| Compound | Symmetry | Case | Theory | Remark | Result | lab value |
|---|---|---|---|---|---|---|
| ordered PbHf0.5Zr0.5O3 | P4mm, tetragonal | +0.8% biaxial strain in the (110) plane | GGA-PBEsol | - | volume 14.4 Å³ per atom | - |
| GeBi2Sb2S7 | P3m1, trigonal | - | rVV10 | - | ΔE_f -0.42 eV atom⁻¹ | - |
| TiSiO4 (titanium orthosilicate) | P321, trigonal | - | GGA-PBEsol | - | hole conductivity effective mass (directional harmonic mean) 1.542 m₀ | - |
| wolframite-type scandium tantalate | P2/c, monoclinic | -3% biaxial strain in the (001) plane | PET-MAD-S 1.6+D3(BJ) (machine-learned potential) | - | volume 11.1 Å³ per atom | - |
| Al | Fm-3m | started as I4/mmm | EAM (force field) | - | K_0 78 GPa | bulk modulus 75.2 GPa (isothermal) |
| VMo3N4 | P2/m, monoclinic | - | rSCAN | - | average DOS within approximately ±0.2 eV of the Fermi level 0.515 states/eV per atom | - |
| L12 NiPt3 | - | - | GGA-PBE | - | average DOS within approximately ±0.4 eV of the Fermi level 1.450 states/eV per atom; maximum spin magnetic moment on a single atom 0.898 μB | - |
| CoWP | Pnma, orthorhombic | +3% shear strain between [100] and [010] | GGA-PBE | - | mean NN distance 2.252 Å; shortest W nearest-neighbour distance 2.384 Å; longest W bond length in the first coordination shell 3.093 Å | - |
| ordered W0.5Mo0.5Te2 | - | freestanding sheet, -0.75% uniaxial strain in its plane, at right angles to a shortest lattice vector | GGA-PBEsol | - | strain energy E_s 0.575 meV per atom; uniaxial stress as force per unit width (positive for tension) -0.701 N/m | - |
| Hg4S3Te | Cm | - | GGA-PBE | - | theoretical E_g 0.00 eV | - |
| TiReS4 | - | freestanding sheet | PBE+SOC | - | average DOS within approximately ±0.2 eV of the Fermi level 0.307 states/eV per atom | - |
| La2FeAlO6 | R-3 | +0.8% biaxial strain in the (0001) plane | GGA-PBEsol | - | a-axis lattice constant 5.406 Å | - |
| ZrWMo2S8 | Pmm2, orthorhombic | +2% uniaxial strain along [100] | GGA-PBEsol | doubtful: the average over energy may be far from the value at the Fermi level itself, and can even change the other way | average DOS within approximately ±0.4 eV of the Fermi level 0.312 states/eV per atom | - |
| Cr2WAlN4 | P3m1, trigonal | - | MACE-MPA-0 (machine-learned potential) | without LO-TO splitting | highest optical phonon frequency at Γ 581 cm-1 | - |
| PbFCl-type bismuth oxybromide | - | +0.75% uniaxial strain along [100] | r2SCAN+D3(BJ) | - | conduction-band effective mass 0.37 m₀ | - |
| BN | Fmm2 | +2.4% biaxial strain in the (010) plane | GFN1-xTB (tight binding) | - | strain energy E_s 33.34 meV per atom; ⟨σ_∥⟩ (tension positive) 22.75 GPa | - |